GGA-PBE predicts that Zn2PbSb in Pm has a mean distance from the Sb site to its 7 nearest neighbours of 3.051 Å.